DFT results

cubic TaMnRuAl (space group No. 216), -0.5% biaxial strain parallel to (001) by LDA => electronic DOS in a window of about ±0.2 eV centered on the Fermi energy 0.886 states/eV per atom, average Fermi velocity 2.429 10⁵ m/s, DOS spin polarization near E_F -52.76 %, maximum local spin moment 0.691 Bohr magnetons, E(ε) − E(0) 0.917 meV/atom, mean in-plane stress (negative in compression) -1.978 GPa
tetragonal CoAgAl₂ (space group No. 123) by PBEsol => electronic DOS in a window of about ±0.2 eV centered on the Fermi energy 0.350 states/eV per atom, DOS spin polarization near E_F 4.14 %, shear modulus (VRH average) 64.16 GPa, modulus of elasticity (Hill average) 166.7 GPa, elastic stiffness constant C11 243.2 GPa, elastic stiffness constant C12 79.65 GPa
tetragonal ZrSnSe₄ (space group No. 115), at the lattice parameters of ZrSnS₄ by PBE => electronic DOS in a window of about ±0.2 eV centered on the Fermi energy 0.178 states/eV per atom
monoclinic Zr₂CoCu (space group No. 6), uniaxially strained by -0.75% along [001] by PBE => electronic DOS in a window of about ±0.2 eV centered on the Fermi energy 0.882 states/eV per atom, average Fermi velocity 2.339 10⁵ m/s